First-principles data

Calculations on MgZnO₂ (Pmc2₁) with 12.5% Nb substitution for Zn (2.6×10²¹ cm⁻³) (ordered alloy, periodic array of neutral dopants, at the undoped r2SCAN lattice, site symmetry m) with DFT-r2SCAN (remark: not checked against measurements; the host is distorted throughout the cell; another form is close in energy, and other methods may prefer it) yield a mean nearest-neighbor distance of Nb of 2.012 Å, a shortest nearest-neighbor distance of Nb of 1.866 Å, a longest nearest-neighbor distance of Nb of 2.115 Å, a displacement of Nb from the lattice site of 0.24 Å, a magnetic moment per dopant of 1 μB and a mean nearest-neighbor distance of the replaced atom in the undoped host of 1.982 Å.